DFT results

Crystal  Symmetry  System  Method  Remark  Result
interstitial molecular O$_2$ in amorphous In-Ga-Zn-O with In:Ga:Zn of 1:3:6  -  vs. gas-phase O$_2$, Fermi level set to the CB edge, site by a void, relaxed structure for q = 0: triplet O$_2$, zero metal coordination on each O  HSE06  a learned potential made the glass; not checked against measurements, and a related check on crystals missed; without dispersion; one site in one model  E$_{form}$, charge state 0 0.14 eV; E$_{form}$, charge state -1 -0.44 eV; E$_{form}$, charge state -2 -1.01 eV
gas-phase reaction Hf(NMe2)2(OiPr)2 → Hf(NMe2)2(OiPr) + OiPr  -  -  a collision-limit estimate on r²SCAN-D4//PBE0-D3(BJ)  not checked against measurements  log10 of the upper limit to the high-pressure-limit rate constant (s⁻¹) at 200 °C -33.7; log10 of the upper limit to the high-pressure-limit rate constant (s⁻¹) at 300 °C -24.4; log10 of the upper limit to the high-pressure-limit rate constant (s⁻¹) at 400 °C -17.8
Ru(0001) with a terrace Cl coverage of 1.0 nm⁻²  -  etch step *RuO + *Cl → RuOCl(g) (the Ru is an adatom, and takes Cl from the terrace), 1.01 nm² surface cell  rev-vdW-DF2//r²SCAN+rVV10  not checked against measurements; a structure isn't fully relaxed  energy change to the adsorbed product in its lowest-energy binding mode found -0.12 eV
isolated slab with 8 metal-atom layers built from bulk P42/nmc Hf$_{0.5}$Zr$_{0.5}$O$_2$ in the (100) orientation  -  alternating Hf/Zr planes, NH replacing O at a coverage of 1 per 37 Å² per side, indexed to a 3.6 × 3.6 × 5.2 Å cell  r²SCAN on r²SCAN+rVV10 geometries  not checked against measurements; the film left that phase as it relaxed, and what it became depends on the search; rough, as the bare film leaves this phase  ΔE$_{rxn}$ of the bare slab with NH$_3$, evolving H$_2$O, per O exchanged for NH (negative if exothermic) 1.232 eV
wurtzite aluminum nitride  P6$_3$mc  substitutional cadmium on the aluminum site ($\mathrm{Cd_{Al}}$), charge state -1, free-carrier scattering neglected, directionally averaged  r²SCAN + T-matrix and Boltzmann transport  this method missed its lab check on dopants that give free carriers; the defect's scattering is probably a little low  number density of defects degrading the 300 K lattice thermal conductivity by 10% 2.2e+18 cm⁻³; number density of defects degrading the 300 K lattice thermal conductivity by 50% 5.2e+19 cm⁻³
N vacancy near the Si$_3$N$_4$/GaN interface, polar faces of GaN  -  a-Si$_3$N$_4$/GaN(0001) Ga-face, interface 1, 3.7 Å into the a-Si$_3$N$_4$, site bonded to 3 Si  r2SCAN  one site in one model; a metastable level in HSE06; the defect moves or rebonds away from this site; includes a wider rearrangement of the stack; not converged with the cell's size; the same calculation in HSE06 missed its lab check  thermodynamic charge-state transition energy (+1/0) from the valence band top of GaN 1.93 eV; thermodynamic charge-state transition energy (0/-1) from the valence band top of GaN 1.71 eV
SiH$_3$Br(ads) on TiSi$_2$(021) (C49 structure, Si termination, a < c < b)  -  -  r²SCAN+rVV10//rev-vdW-DF2  the same calculation in rev-vdW-DF2 missed its lab check; some starts fell apart, so it may be short-lived  E$_{ads}$ (negative if bound) -0.32 eV; E$_{form}$ (ref. SiH$_4$(g), HBr(g), H$_2$(g)) -1.10 eV
the gas-phase dissociative ionization e⁻ + MoO2Cl2(OMe2) → MoOCl2(OMe2) + O⁺ + 2 e⁻  -  -  ωB97M-V//ωB97X-D3(BJ)  not checked against measurements  thermodynamic threshold energy at 0 K 19.13 eV
Al(N(CH3)2)2(acac) adsorbed on Al/Sc-terminated Al3Sc(111)  -  acac: acetylacetonate  rev-vdW-DF2  -  ΔE$_{ZPE}$,ads -0.04 eV; net atoms-in-molecules (AIM) charge of the adsorbate -1.71 e; adsorption-induced work function change at a coverage of one adsorbate per 2.03 nm² -0.70 eV; ω$_{max}$ of the adsorbate (harmonic) 3062 1/cm
indium gallium oxide (amorphous, 1 In per 2 Ga)  -  Ga atom (bonded to 4 O and 1 H; to 5 O without the defect; 1.82 Å from the defect) at an O vacancy holding one H (charge +1; as H on metal; the missing O was bonded to 4 Ga; nearest metals Ga at 1.8 Å, Ga at 2.0 Å, Ga at 2.2 Å, Ga at 2.2 Å and Ga at 3.3 Å)  LAK on r²SCAN geometries  such values missed their lab check; a learned potential made the glass  C_Q(⁷¹Ga) -14.9 MHz
amorphous SiO2 with 1.4 free OH per nm²  -  etch step (*O)2SiF2 + HCl(g) → (*O)SiClF2 + *OH (HCl breaking the Si-O back bond; once the site has reacted with 1 HF), at the Si that starts bonded to F at 1.58, F at 1.58, O at 1.59 and O at 1.60 Å, whose 1.60 Å bond breaks, 1.45 nm² cell  HSE06-D3(BJ)//r²SCAN+rVV10 with a ωB97M-V cluster correction  not checked against measurements; one patch of a glass that a learned potential made; one site of one small amorphous model; the surface is metastable, as it has a lower form  adsorption energy ΔE$_{ads}$ of the unreacted species (more negative = more strongly bound) -0.34 eV; energy of reaction (infinitely separated reactants to product) 0.19 eV
an isolated pair of neutral As and Pd atoms  -  lowest electronic state found, head-on collision, by centre-of-mass energy  scalar-relativistic LDA  not checked against measurements  turning-point distance for a collision energy of 1 eV 1.716 Å; turning-point distance for a collision energy of 3 eV 1.655 Å; turning-point distance for a collision energy of 10 eV 1.520 Å; turning-point distance for a collision energy of 30 eV 1.337 Å; turning-point distance for a collision energy of 100 eV 1.103 Å; turning-point distance for a collision energy of 300 eV 0.877 Å
pair of neutral F and Lu atoms in vacuum  -  energies in the center-of-mass system, collision at zero impact parameter, lowest state found  scalar-relativistic r²SCAN  not checked against measurements  turning-point distance for a collision energy of 1000 eV 0.488 Å; turning-point distance for a collision energy of 3000 eV 0.3341 Å
Al_3 cluster on the clean NiAl(110) surface  -  minimum-energy surface-parallel geometry  r²SCAN+rVV10  -  smallest Al-Al separation within the cluster 2.66 Å; distance to the nearest surface Ni atom 2.38 Å; q$_B$(cluster) 2.18 e; μ$_{spin}$(cluster), Hirshfeld 0.0 μB; cluster/support interaction energy with the isolated cluster kept at its adsorbed geometry (positive for attraction) 7.71 eV
monoclinic gallium(III) oxide  -  substitutional chromium on the gallium site ($\mathrm{Cr_{Ga}}$), Ga site in a shell of 6 O, mean radius 2.00 Å, charge states +1 and 0 with net moments of 2 μB and 3 μB respectively  r2SCAN  the host also self-traps holes; from an extrapolated curve; such barriers missed their lab check, and real ones can be far lower  hole capture barrier E$_b$ (classical, CCD, initial charge state q = 0) 0.00 eV
silicon carbide  P6$_3$mc  interstitial H at the core of the basal 30° Shockley partial dislocation with Si core atoms, 4H polytype, Burgers vector 1/3⟨1-100⟩, line along ⟨11-20⟩, glide plane (0001), core structure: glide set, with its core atoms paired along the line, one defect per 12.3 Å of line  dielectric-dependent r²SCAN hybrid on r²SCAN geometries  the same calculation in r2SCAN missed its lab check in Si  defect–dislocation binding energy for q = +1, positive for attraction 1.56 eV